{"formula": "In3NPSb", "sg": "Cm, #8", "case": "neutral Sb vacancy defect (site 1 of 2), 36-atom supercell", "xc": "r2SCAN", "DOS within ~0.4 eV of EF [states/eV per atom]": 0.096}
{"formula": "Ir2Si", "sg": "Fm-3m", "case": "(311) surface, 11.8 Å film", "xc": "PET-OMAD-S (machine-learned potential)", "γ_surf [J/m^2]": 2.50}
{"formula": "In3Zr", "sg": "I4/mmm, #139", "case": "neutral In vacancy defect (site 1 of 2), 36-atom supercell", "xc": "HISS", "DOS within ~0.4 eV of EF [states/eV per atom]": 0.362}
{"formula": "ZnNiY2", "sg": "Fm-3m, #225", "case": "Co substituting for Ni, sublattice concentration 1/8", "xc": "r2SCAN", "ΔE_sub [eV]": 0.67}
{"formula": "Y5ScPt6", "sg": "C2/m", "case": "neutral Pt vacancy (next to 6 Pt, 1 Sc and 7 Y), 24-atom cell", "xc": "OFR2", "DOS within ~0.4 eV of EF [states/eV per atom]": 0.586}
{"formula": "FeZn11Mg4Se8Te8", "sg": "P3m1, #156", "xc": "r2SCAN", "a-axis length [angstrom]": 8.409, "c-axis lattice parameter [angstrom]": 13.99}
{"formula": "MgRuGa", "sg": "Amm2", "xc": "PBEsol", "remark": "without LO-TO splitting", "highest Γ-point phonon frequency [cm^-1]": 365}
{"formula": "Ga7AlRh8", "sg": "R3, #146", "xc": "LDA", "theoretical energy gap [eV]": 0.00}
{"formula": "TiZrCSe", "sg": "P63mc, #186", "case": "neutral Ti-on-Zr antisite, 32-atom supercell", "xc": "r2SCAN", "DOS within ~0.4 eV of EF [states/eV per atom]": 0.296}
{"formula": "Ba4AsSe2", "sg": "Cmcm, #63", "xc": "r2SCAN", "a-axis length [angstrom]": 4.645, "b [angstrom]": 15.32, "c-axis lattice parameter [angstrom]": 15.45}
{"formula": "gallium arsenide", "sg": "Cmc21, #36", "experiment": "GaAs (F-43m): band gap = 1.42 eV (300 K)", "xc": "HISS", "theoretical energy gap [eV]": 1.71}
{"formula": "Ni2SnSb", "sg": "Pmmn", "xc": "PBEsol", "DOS within ~0.4 eV of EF [states/eV per atom]": 0.487}
{"formula": "HgCu2SiSe2Te2", "sg": "C2, #5", "case": "S substituting for Te, sublattice concentration 1/8", "xc": "HSE06", "theoretical largest Eg near the Fermi energy [eV]": 0.872, "theoretical HOMO-LUMO gap [eV]": 0.872}
{"formula": "Ni3Pt4Mo", "sg": "C2/m, #12", "case": "Cu substituting for Ni (next to 4 Mo and 8 Pt), sublattice concentration 1/12", "xc": "HSE06", "remark": "doubtful: it includes the strain energy of another functional's geometry", "ΔE_sub [eV]": 0.38}
{"formula": "Mn3Sb", "case": "film, in (111) orientation,, ca. 9 Å thick", "xc": "PBEsol", "DOS within ~0.2 eV of EF [states/eV per atom]": 1.044, "spin polarization ratio near the Fermi energy [%]": -14.01, "highest spin magnetic moment among all atomic sites [μB]": 2.495}
{"formula": "Sn2Pb3SeTe4(100)", "sg": "I4/mmm, #139", "case": "8.9 Å thick film", "xc": "PBEsol", "electron affinity [eV]": 4.12}